Calculated properties

reaction Ru(cymene)(chd)* → Ru(cymene)* + chd* on Ru(10-15) precovered with 11.8 H per nm², 1.69 nm² cell, chd: 1,3-cyclohexadiene, cymene: p-cymene
functional: RPBE//rev-vdW-DF2
remark: an adsorbate's ring lies on the surface, and has nearly left its metal; an adsorbed state may be short-lived; it may split as it lands; the barrier may be far too high, as the path may not begin at the reactant's lowest pose; the reactant is unbound in this method, so this means little
forward barrier E_a,fwd, referenced to the adsorbed reactant: 0.18 eV

transfer of one hydrogen atom from H2O* to the surface, leaving OH*, on Mo(321) initially covered with 2.4 Cp rings/nm², in-plane cell area 1.67 nm²
functional: optB88-vdW//rev-vdW-DF2
remark: the same calculation in rev-vdW-DF2 missed its lab check on clean surfaces' barriers; the layer has a lower arrangement that the search missed
forward barrier E_a,fwd, referenced to the adsorbed reactant: 0.39 eV

C–F bond scission of adsorbed CF to C* and F* on Rh(100)
functional: rev-vdW-DF2
remark: this method missed its lab check
forward barrier E_a,fwd, referenced to the adsorbed reactant: 0.97 eV

the reaction CHCHCHCHCCH2C* → CHCCHCHCCH2C* + H* on Ir(100)
functional: RPBE//rev-vdW-DF2
forward barrier E_a,fwd, referenced to the adsorbed reactant: 0.09 eV

reaction AlH2(EtCp)* → AlH(EtCp)* + H* on Al-terminated NiAl(100)
functional: optB88-vdW//rev-vdW-DF2
remark: the same calculation in rev-vdW-DF2 missed its lab check; an adsorbate's ring lies on the surface, and has nearly left its metal
forward barrier E_a,fwd, referenced to the adsorbed reactant: 0.69 eV

CHCHCHCHC(ads) → CCHCHCHC(ads) + H(ads) on Al/Cu-terminated θ-CuAl2(101)
functional: r2SCAN+rVV10//rev-vdW-DF2
remark: the same calculation in rev-vdW-DF2 missed its lab check; the surface itself rearranges
forward barrier E_a,fwd, referenced to the adsorbed reactant: 1.32 eV